Computed values

| compound | system | functional | remark | result |
|---|---|---|---|---|
| gaseous NbCl5(py) | name: pentachloro(pyridine)niobium | G0W0@ωB97X-D3(BJ)//ωB97X-D3(BJ) | not checked against measurements | binding energy of occupied level 19 (counted from the highest, with levels of like energy grouped) 18.8 eV; binding energy of occupied level 20 (counted from the highest, with levels of like energy grouped) 21.5 eV; binding energy of occupied level 21 (counted from the highest, with levels of like energy grouped) 24.2 eV; binding energy of occupied level 22 (counted from the highest, with levels of like energy grouped) 24.2 eV; binding energy of occupied level 23 (counted from the highest, with levels of like energy grouped) 24.8 eV; binding energy of occupied level 24 (counted from the highest, with levels of like energy grouped) 25.1 eV |
| gaseous TaCl4(NHtBu) | name: (tert-butylamido)tetrachlorotantalum | G0W0@ωB97X-D3(BJ)//ωB97X-D3(BJ) | not checked against measurements | binding energy of occupied level 19 (counted from the highest, with levels of like energy grouped) 16.9 eV; binding energy of occupied level 20 (counted from the highest, with levels of like energy grouped) 19.3 eV; binding energy of occupied level 21 (counted from the highest, with levels of like energy grouped) 23.0 eV; binding energy of occupied level 22 (counted from the highest, with levels of like energy grouped) 24.3 eV; binding energy of occupied level 23 (counted from the highest, with levels of like energy grouped) 24.4 eV; binding energy of occupied level 24 (counted from the highest, with levels of like energy grouped) 24.8 eV |
| gaseous WO2H(OiPr) | name: hydrido(isopropoxo)dioxotungsten | G0W0@ωB97X-D3(BJ)//ωB97X-D3(BJ) | not checked against measurements | binding energy of occupied level 19 (counted from the highest, with levels of like energy grouped) 28.2 eV; binding energy of occupied level 20 (counted from the highest, with levels of like energy grouped) 31.5 eV |
| gaseous Ti(NMe2)3(SMe) | name: tris(dimethylamido)(methanethiolato)titanium | G0W0@ωB97X-D3(BJ)//ωB97X-D3(BJ) | not checked against measurements | binding energy of occupied level 19 (counted from the highest, with levels of like energy grouped) 23.2 eV; binding energy of occupied level 20 (counted from the highest, with levels of like energy grouped) 27.1 eV |
| gaseous POBr2 | name: dibromooxophosphorus | G0W0@ωB97X-D3(BJ)//ωB97X-D3(BJ) | not checked against measurements | binding energy of occupied level 19 (counted from the highest, with levels of like energy grouped) 31.3 eV |
| gaseous IrFCl2 | name: dichlorofluoroiridium | G0W0@ωB97X-D3(BJ)//ωB97X-D3(BJ) | not checked against measurements | binding energy of occupied level 19 (counted from the highest, with levels of like energy grouped) 16.1 eV; binding energy of occupied level 20 (counted from the highest, with levels of like energy grouped) 16.4 eV; binding energy of occupied level 21 (counted from the highest, with levels of like energy grouped) 16.9 eV; binding energy of occupied level 22 (counted from the highest, with levels of like energy grouped) 17.4 eV; binding energy of occupied level 23 (counted from the highest, with levels of like energy grouped) 25.6 eV; binding energy of occupied level 24 (counted from the highest, with levels of like energy grouped) 26.1 eV |
| gaseous As(NMe2)3 | name: tris(dimethylamino)arsine | G0W0@ωB97X-D3(BJ)//ωB97X-D3(BJ) | - | binding energy of occupied level 19 (counted from the highest, with levels of like energy grouped) 20.0 eV |